With rev-vdW-DF2, we obtain for O3 on the (0001) face of ruthenium precovered by 1,3-cyclohexadiene at 1.9 per nm² (1.59 nm² cell, chd: 1,3-cyclohexadiene) (remark: includes a transfer of charge that depends on the cell, and is probably overstated; an adsorbed state may be short-lived; only a state on top of the layer, and a chemisorbed one may have been missed; it may split as it lands) a Bader charge on the adsorbate (net) of -0.65 e, a Δφ on adsorption of 0.80 eV and a highest adsorbate normal-mode frequency (harmonic approximation) of 991 cm-1.

With rev-vdW-DF2, we obtain for CH3CH(CH3)OH adsorbed on the (110) face of molybdenum with an existing adlayer of 2.3 acac/nm² (1.75 nm² cell, acac: acetylacetonate) (remark: the layer has a lower arrangement that the search missed) a Bader charge on the adsorbate (net) of -0.03 e, a Δφ on adsorption of -0.35 eV and a highest adsorbate normal-mode frequency (harmonic approximation) of 3313 cm-1.

Calculations on CH2C(O)CHC(CH2)O adsorbed on the Al/Ru-terminated RuAl(110) surface with rev-vdW-DF2 yield a Bader charge on the adsorbate (net) of -1.85 e, a Δφ on adsorption at 1.01 nm² per adsorbate of -0.53 eV and a highest adsorbate normal-mode frequency (harmonic approximation) of 3116 cm-1.

With rev-vdW-DF2, we obtain for adsorbed CHCC on the Al-terminated ZrAl3(110) slab in the D0₂₃ structure a Bader charge on the adsorbate (net) of -2.48 e, a Δφ on adsorption at 1.47 nm² per adsorbate of 0.00 eV and a highest adsorbate normal-mode frequency (harmonic approximation) of 2946 cm-1.

With rev-vdW-DF2, we obtain for SiCl4_ad on the Si termination of tetragonal WSi2(112) already bearing Br adatoms at an areal density of 6.4 nm⁻² (periodic surface cell of 1.24 square nanometres) (remark: the surface itself rearranges; the layer rearranges into a lower form than its reference; the layer has a lower arrangement that the search missed) a Bader charge on the adsorbate (net) of -0.01 e, a Δφ on adsorption of 0.02 eV and a highest adsorbate normal-mode frequency (harmonic approximation) of 594 cm-1.

With r²SCAN+rVV10, we obtain for O2 adsorbed on As-S dimer-terminated GaAs(100)-(2×2) (molecular adsorbate, areal density 0.78 nm⁻²) (remark: at best metastable, as a reacted form is lower in r2SCAN+rVV10; a bond of the surface opens) a Bader charge on the adsorbate (net, positive for electron loss) of -1.27 e, a vacuum energy level shift on adsorption of 0.05 eV and an absolute net spin population of the adsorbate from Hirshfeld analysis of 0.00 μB.

With r²SCAN+rVV10, we obtain for RuCp2 adsorbate on the bare Au(111) surface (molecular adsorbate, areal density 0.86 nm⁻²) (remark: the real surface's reconstruction is left out) a Bader charge on the adsorbate (net, positive for electron loss) of 0.09 e and a ΔΦ of -0.77 eV.

With rev-vdW-DF2, we obtain for adsorbed HCO on Rh(111) with preadsorbed F at 9.9 atoms/nm² (periodic surface cell of 1.01 square nanometres) a Bader charge on the adsorbate (net) of 0.06 e, a Δφ on adsorption of -0.40 eV and a highest adsorbate normal-mode frequency (harmonic approximation) of 2903 cm-1.

With r²SCAN+rVV10, we obtain for SiMe3(NMe2) adsorbed on amorphous Ta2O5 with 4.7 OH per nm² (molecular adsorbate, areal density 0.79 nm⁻²) (remark: one small patch, and a learned potential made the glass; the surface is metastable, as it has a lower form; at best metastable, as a reacted form is lower in r2SCAN+rVV10) a Bader charge on the adsorbate (net, positive for electron loss) of 0.09 e and a vacuum energy level shift on adsorption of -0.24 eV.

Calculations on CH4 adsorbed on a fluorinated MgO(111) surface with 13.1 F per nm² in bridging sites (molecular adsorbate, areal density 1.09 nm⁻²) with r²SCAN+rVV10 yield a Bader charge on the adsorbate (net, positive for electron loss) of 0.01 e and a vacuum energy level shift on adsorption of 0.00 eV.

With rev-vdW-DF2, we obtain for HCl adsorbed on Si-terminated CoSi2(111) precovered with 9.9 Cl per nm² (periodic surface cell of 1.12 square nanometres) (remark: the surface itself rearranges; the layer rearranges into a lower form than its reference; the layer has a lower arrangement that the search missed; may include a further rebuilding of the surface) a Bader charge on the adsorbate (net) of -0.02 e, a Δφ on adsorption of 0.23 eV and a highest adsorbate normal-mode frequency (harmonic approximation) of 2697 cm-1.

Calculations on cyclo-CH(SiH2)CHCHCHCH_ads at the Si/Ti-terminated Ti5Si3(0001) surface with rev-vdW-DF2 (remark: the program warned about an electronic state; some starts fell apart, so it may be short-lived) yield a Bader charge on the adsorbate (net) of -0.71 e, a Δφ on adsorption at 1.44 nm² per adsorbate of -0.40 eV and a highest adsorbate normal-mode frequency (harmonic approximation) of 3135 cm-1.

With r²SCAN+rVV10, we obtain for SiMe3(NMe2) adsorbed on hydroxylated α-Al2O3(1-102), with 4.1 terminal OH and 4.1 bridging OH per nm² (molecular adsorbate, areal density 0.82 nm⁻²) a Bader charge on the adsorbate (net, positive for electron loss) of 0.04 e and a vacuum energy level shift on adsorption of -0.20 eV.

With rev-vdW-DF2, we obtain for SiH4 adsorbed on Si-terminated IrSi(011) (axes b < a < c) carrying 7.6 preadsorbed Si per nm² (periodic surface cell of 1.57 square nanometres) a Bader charge on the adsorbate (net) of -0.03 e, a Δφ on adsorption of -0.04 eV and a highest adsorbate normal-mode frequency (harmonic approximation) of 2175 cm-1.

With r²SCAN+rVV10, we obtain for GaMe3 adsorbed on bare WC(0001), ending in W (molecular adsorbate, areal density 1.14 nm⁻²) (remark: at best metastable, as a reacted form is lower in r2SCAN+rVV10) a Bader charge on the adsorbate (net, positive for electron loss) of -0.55 e and a ΔΦ of -0.82 eV.

With rev-vdW-DF2, we obtain for SiH3CH3 adsorbed on Si-terminated TaSi2(10-12) precovered with 17.7 Ta per nm² (1.53 nm² cell) (remark: it may split as it lands; the layer has a lower arrangement that the search missed) a Bader charge on the adsorbate (net) of -1.01 e, a Δφ on adsorption of -0.11 eV and a highest adsorbate normal-mode frequency (harmonic approximation) of 3037 cm-1.